Na3ScCl6 (R-3), in the unit cell of Na3LuCl6 by HSE06 → calculated smallest direct gap 5.858 eV